DFT results

Cl6 Ga1 Tl1 Zr1 (P-31c) by r²SCAN+rVV10 -> ab-plane hole mass 3.6 m₀, mh* along c 4.5 m₀
La5CoRe3O16 (P-1) by r²SCAN+U -> hole eff. mass (11° from c) 4.5 m₀, m*h (21° off [1−10]) 10 m₀, m*h (21° off [110]) 17 m₀
C18H16BrNO2 (P-1) by r²SCAN+rVV10 -> mh* (∥ a) 8.1 m₀
Ba4 Mn1 N4 (P-1) by r²SCAN -> hole mass 9° off the a-axis 1.4 m₀, m*h (17° off [111]) 3.1 m₀, m*h (17° off [01−1]) 9.7 m₀
F8 La1 Sr2 (Immm) by r²SCAN -> mh* (∥ a) 5.0 m₀, m*h,b 6.2 m₀
ZnPdF6 (R-3) by r²SCAN -> ab-plane hole mass 4.2 m₀, mh* along c 2.8 m₀
C6H12O6 (P-1) by r²SCAN+rVV10 -> hole effective mass mh* at 19° from the b* axis 5.7 m₀, hole mass 9° off the a-axis 14 m₀, effective mass of holes at 12° to the ab-plane normal 38 m₀
CsDyS2 (P63/mmc) by r²SCAN+rVV10 -> ab-plane hole mass 0.86 m₀, mh* along c 11 m₀